{"formula": "an SnS-type monolayer of GeS", "case": "at +4% strain along the zigzag axis with the other axis held, uniform polarization reversal at fixed lattice", "xc": "PBEsol", "remark": "not checked against measurements", "activation barrier for polarization switching [meV per 4-atom cell]": 58.32}
{"formula": "single layer of SnS-type SnS", "case": "at +4% strain along the armchair axis with the other axis held, uniform polarization reversal at fixed lattice", "xc": "LDA", "remark": "not checked against measurements", "activation barrier for polarization switching [meV per 4-atom cell]": 22.52}
{"formula": "2D GeSe (monolayer, SnS prototype)", "case": "at +4% biaxial strain, uniform polarization reversal at fixed lattice", "xc": "LDA", "remark": "not checked against measurements", "activation barrier for polarization switching [meV per 4-atom cell]": 44.51}
{"formula": "an SnS-type monolayer of SnTe", "case": "uniform polarization reversal at fixed lattice", "xc": "HSE06 on r2SCAN+rVV10 geometries", "remark": "not checked against measurements; not at this method's own saddle", "activation barrier for polarization switching [meV per 4-atom cell]": 12.06}